gas-phase dissociation allyl → CH2CHCH + H, parent molecule: allyl radical | CCSD(T)//ωB97X-D3(BJ) (remark: not checked against measurements) | ΔE_diss(0 K) 4.66 eV
bare m-HfO2(-111) surface, N atom (in C6H18HfN3; bonded to 2 C and Hf) of the adsorbed product of the step Hf(NMe2)4 → Hf(NMe2)3* + NMe2*, θ = 0.76 nm⁻² | HSE06 ΔSCF on r2SCAN+rVV10 geometries (remark: not checked against measurements; the product may have lower forms) | N 1s core-electron binding energy shift (ΔCEBE) relative to N coordinated by 2 C and one Hf in the free TDMAH molecule -0.01 eV